1. aqueous equilibrium [WOF5]⁻ + HF ⇌ [WF6(OH)]⁻: ωB97M-V/SMD//B3LYP-D4 with no outer waters (remark: not checked against measurements, and ωB97M-V/SMD's mean absolute error on binding constants is 8.1 log units) logarithm of the equilibrium constant (log_10 K) at 25 °C -11.9, ΔG° of reaction at 25 °C 67.7 kJ mol⁻¹
2. first transition state in the aqueous cleavage of the Ga-O bond of Ga(OH)2(H2O)-OGa(OH)2(H2O) (a cluster model of Ga2O3) by HO2⁻ (keeping its O-O bond), 3 further explicit waters, etchant at 1 mol/L, a path on which the metal first binds the new group; at this point: Ga-O forms: ωB97M-V/SMD//B3LYP-D4 bond order (Wiberg) of the Ga–O linkage to the departing fragment 0.71, IAO charge on the central Ga atom 1.32 e, IAO charge on the leaving O -0.99 e, Wiberg bond order (WBO) of the forming gallium–oxygen bond 0.05
3. gas-phase dissociation BMe2(SMe)⁺ → BMe(SMe)⁺ + CH3: ωB97M-V//ωB97X-D3(BJ) (remark: not checked against measurements) 0 K dissociation energy 1.67 eV
4. amorphous TiO2 with 4.1 OH per nm², reaction O-H* + HfCl4 → O-HfCl3* + HCl at a full inhibitor layer of butanethiol (bound by BuSH + OH* → C4H9S* + H2O; 2.7 per nm²), 1.46 nm² cell: optB88-vdW//r²SCAN+rVV10 (remark: not checked against measurements; one patch of a glass that a learned potential made) reaction energy from the separated reactants to the adsorbed products -1.08 eV, overall reaction energy, separated reactants to separated products -0.50 eV
5. SiCl2N(CH3)2(ads) on CoSi(100) with Co/Si termination: RPBE//rev-vdW-DF2 (remark: the same calculation in rev-vdW-DF2 missed its lab check) formation energy relative to CH4(g), NH3(g), SiH4(g), HCl(g) and H2(g) -0.14 eV
6. bare Cu(111) slab, reaction Hf(OtBu)4 → C16H35HfO4* + H* (by C-H scission; Hf(OtBu)4 = tetrakis(tert-butoxo)hafnium), 1.48 nm² cell: optB88-vdW//r²SCAN+rVV10 (remark: r2SCAN+rVV10 missed its lab check on barriers) surface reaction barrier starting from the adsorbed state 1.44 eV, apparent activation energy relative to the separated reactants 0.15 eV
7. RuAl in Pm-3m, suspended (100)-oriented film, 1.04 nm in thickness,, 7 atomic layers, both faces Al-terminated, with 5.6 F atoms/nm² adsorbed in an ordered layer on the top face, 300 K, current along [011]: PBEsol on rescaled r²SCAN geometries (remark: not checked against measurements) width-normalized ballistic conductance 12.1 G₀/nm, area-specific ballistic conductance G_bal/A 0.900 ×10¹⁵ S/m², ratio of ballistic conductance per cross-sectional area to that of the bulk 0.657, electrical conductivity normalized to the bulk value for the same constant relaxation time 0.580, ballistic conductance normalized to the clean-film value in the same crystallographic direction 1.15
8. the reaction SiH3SiH2SiH2* → SiH3SiH2* + SiH2* on Si-terminated tetragonal WSi2(112): harmonic transition-state theory on RPBE//rev-vdW-DF2 log10 kf(200 °C) in s⁻¹ 4.4, log10 kf(300 °C) in s⁻¹ 5.8, log10 kf(400 °C) in s⁻¹ 6.9, log10 of the site-normalized backward rate constant in s⁻¹ at unit coverages, 300 °C 1.8
9. B at the bcc Mo Σ9 (114)[1-10] symmetric tilt GB, one solute atom per 0.84 nm²: GGA-PBEsol (remark: the same calculation in r2SCAN missed its lab check) lowest segregation energy, referenced to an interstitial site in bulk Mo (negative values favour segregation) -3.46 eV
10. In-Ga-O in the amorphous phase (In:Ga at. ratio 3:1), O atom (bonded to 2 In and 1 Ga; 2.83 Å from the defect) at an O vacancy holding two H (charge +2; as one H on metal and a hydroxyl; the missing O was bonded to 2 In and 2 Ga; nearest metals Ga at 2.0 Å, In at 2.2 Å, Ga at 2.2 Å, In at 2.7 Å and Ga at 3.4 Å): r²SCAN (remark: such values missed their lab check; a learned potential made the glass) C_Q(¹⁷O) 5.70 MHz, asymmetry parameter of the nuclear quadrupole interaction 0.26
11. gaseous SnMe: PBE0-D3(BJ) (remark: spin-orbit coupling is treated only roughly) d_Sn-C (central atom-ligand bond) 2.191 Å, intrinsic atomic orbital charge on the central Sn 0.30 e, net Bader charge on the Sn center 0.44 e
12. S-site Te in free-standing 1T-ZrS2 single layer: rev-vdW-DF2 (remark: not checked against measurements) neutral formation energy referenced to solid Te and α-S 1.17 eV